Calculated properties

Calculations on orthorhombic RbTiCdAs2 [Pmmn] with r²SCAN yield a calculated band gap of 0.54 eV.
Calculations on tetragonal ClF5(130) surface [I4] with r²SCAN (remark: perhaps lowered by a distortion) yield a surface energy of 0.01 J/m2.
Calculations on orthorhombic YNi2(130) surface [Cmcm] (without spin polarization) with r²SCAN yield a work function of 3.65 eV.
With r²SCAN, we obtain for SrTi2H6 [P21/c] a formation energy of -0.53 eV/atom.